Calculated properties

When lithium thioindate (LiInS2) [Pna2_1, No. 33] is calculated with DFT-r2SCAN, the band gap's slope at 300 K (by vibrations at a fixed lattice) is -0.78 meV/K, the band gap's zero point shift (by vibrations at a fixed lattice) is -169 meV and the band gap's shift at 300 K (by vibrations at a fixed lattice) is -331 meV.
When ordered Mg0.5Cd0.5Se [R3m, No. 160] is calculated with DFT-r2SCAN, the band gap's slope at 300 K is -0.61 meV/K, the band gap's zero point shift is -98 meV, the band gap's shift at 300 K is -235 meV, the band gap's change from 0 to 300 K is -137 meV and the mean electronic permittivity is 5.20.
We ran DFT-r2SCAN on hexagonal perovskite Ba5Ta4O15 and found that its band gap's slope at 300 K (by thermal expansion) is 0.00 meV/K, its band gap's zero point shift (by thermal expansion) is 2 meV and its band gap's shift at 300 K (by thermal expansion) is 5 meV.
We ran DFT-r2SCAN on LiTa3O8 [C2/c] and found that its band gap's slope at 300 K (by vibrations at a fixed lattice) is -0.60 meV/K, its band gap's zero point shift (by vibrations at a fixed lattice) is -521 meV and its band gap's shift at 300 K (by vibrations at a fixed lattice) is -617 meV.
When HfGeO4 [I41/a] is calculated with DFT-r2SCAN, the band gap's slope at 300 K is -0.79 meV/K, the band gap's zero point shift is -622 meV, the band gap's shift at 300 K is -743 meV, the band gap's change from 0 to 300 K is -121 meV and the mean electronic permittivity is 4.30.
We ran DFT-r2SCAN on BaCu2Te2 [Pnma] and found that its band gap's slope at 300 K (by vibrations at a fixed lattice) is -0.01 meV/K, its band gap's zero point shift (by vibrations at a fixed lattice) is -24 meV and its band gap's shift at 300 K (by vibrations at a fixed lattice) is -24 meV.
When InAlO3 [P63/mmc] is calculated with DFT-r2SCAN, the band gap's slope at 300 K (by vibrations at a fixed lattice) is -0.57 meV/K, the band gap's zero point shift (by vibrations at a fixed lattice) is -456 meV and the band gap's shift at 300 K (by vibrations at a fixed lattice) is -533 meV.
We ran DFT-r2SCAN on wurtzite cadmium selenide and found that its band gap's slope at 300 K is -0.40 meV/K, its band gap's zero point shift is -58 meV, its band gap's shift at 300 K is -153 meV, its band gap's change from 0 to 300 K is -95 meV and its mean electronic permittivity is 6.40. Measurements on CdSe (P63mc) find an electronic permittivity of 6.4.
When InGa3As4 [P-43m] is calculated with DFT-r2SCAN, the band gap's slope at 300 K (by thermal expansion) is -0.11 meV/K, the band gap's zero point shift (by thermal expansion) is -25 meV and the band gap's shift at 300 K (by thermal expansion) is -41 meV.
When SrZn2O3 [Immm, No. 71] is calculated with DFT-r2SCAN, the band gap's slope at 300 K (by thermal expansion) is 0.01 meV/K, the band gap's zero point shift (by thermal expansion) is -20 meV and the band gap's shift at 300 K (by thermal expansion) is -11 meV.
We ran DFT-r2SCAN on In6WO12 [R-3, No. 148] and found that its band gap's slope at 300 K (by vibrations at a fixed lattice) is -0.81 meV/K, its band gap's zero point shift (by vibrations at a fixed lattice) is -484 meV and its band gap's shift at 300 K (by vibrations at a fixed lattice) is -629 meV.
We ran DFT-r2SCAN on ordered Hg0.25Cd0.75Se [P-43m, No. 215] and found that its band gap's slope at 300 K (by thermal expansion) is -0.01 meV/K, its band gap's zero point shift (by thermal expansion) is -6 meV and its band gap's shift at 300 K (by thermal expansion) is -6 meV.
When zinc hydroxyphosphate (Zn2(PO4)(OH)) [P-1, No. 2] is calculated with DFT-r2SCAN, the band gap's slope at 300 K is -0.89 meV/K, the band gap's zero point shift is -577 meV, the band gap's shift at 300 K is -731 meV, the band gap's change from 0 to 300 K is -154 meV and the mean electronic permittivity is 2.90.
We ran DFT-r2SCAN on monoclinic Cu2SiS3 [Cc] and found that its band gap's slope at 300 K (by vibrations at a fixed lattice) is -0.37 meV/K, its band gap's zero point shift (by vibrations at a fixed lattice) is -109 meV and its band gap's shift at 300 K (by vibrations at a fixed lattice) is -171 meV.
When CuInTeS [Cc, No. 9] is calculated with DFT-r2SCAN, the band gap's slope at 300 K (by vibrations at a fixed lattice) is -0.14 meV/K, the band gap's zero point shift (by vibrations at a fixed lattice) is -28 meV and the band gap's shift at 300 K (by vibrations at a fixed lattice) is -59 meV.
We ran DFT-r2SCAN on ordered In0.125Ga0.875As [F-43m, No. 216] and found that its band gap's slope at 300 K (by vibrations at a fixed lattice) is -0.21 meV/K, its band gap's zero point shift (by vibrations at a fixed lattice) is -30 meV and its band gap's shift at 300 K (by vibrations at a fixed lattice) is -78 meV.
When ordered Cd0.125Zn0.875Se [F-43m, No. 216] is calculated with DFT-r2SCAN, the band gap's slope at 300 K is -0.37 meV/K, the band gap's zero point shift is -77 meV, the band gap's shift at 300 K is -155 meV, the band gap's change from 0 to 300 K is -78 meV and the mean electronic permittivity is 6.40.
When Cd2TeSe [I-42d] is calculated with DFT-r2SCAN, the band gap's slope at 300 K (by vibrations at a fixed lattice) is -0.30 meV/K, the band gap's zero point shift (by vibrations at a fixed lattice) is -41 meV and the band gap's shift at 300 K (by vibrations at a fixed lattice) is -112 meV.
We ran DFT-r2SCAN on ZnAl2O4 spinel [Fd-3m] and found that its band gap's slope at 300 K (by thermal expansion) is -0.14 meV/K, its band gap's zero point shift (by thermal expansion) is -72 meV and its band gap's shift at 300 K (by thermal expansion) is -90 meV.
When Ga4SiO8 [C2/m, No. 12] is calculated with DFT-r2SCAN, the band gap's slope at 300 K (by vibrations at a fixed lattice) is -0.63 meV/K, the band gap's zero point shift (by vibrations at a fixed lattice) is -607 meV and the band gap's shift at 300 K (by vibrations at a fixed lattice) is -703 meV.
We ran DFT-r2SCAN on corundum-type Mg4Ta2O9 and found that its band gap's slope at 300 K (by vibrations at a fixed lattice) is -0.81 meV/K, its band gap's zero point shift (by vibrations at a fixed lattice) is -701 meV and its band gap's shift at 300 K (by vibrations at a fixed lattice) is -816 meV.
When CuPt-type In0.5Ga0.5P is calculated with DFT-r2SCAN, the band gap's slope at 300 K (by vibrations at a fixed lattice) is -0.28 meV/K, the band gap's zero point shift (by vibrations at a fixed lattice) is -49 meV and the band gap's shift at 300 K (by vibrations at a fixed lattice) is -108 meV.
When ordered ZnGe0.5Si0.5P2 [I-4, No. 82] is calculated with DFT-r2SCAN, the band gap's slope at 300 K is -0.27 meV/K, the band gap's zero point shift is -66 meV, the band gap's shift at 300 K is -115 meV, the band gap's change from 0 to 300 K is -49 meV and the mean electronic permittivity is 10.00.
When Mg6GeO8 [Fm-3m, No. 225] is calculated with DFT-r2SCAN, the band gap's slope at 300 K (by thermal expansion) is -0.21 meV/K, the band gap's zero point shift (by thermal expansion) is -75 meV and the band gap's shift at 300 K (by thermal expansion) is -105 meV.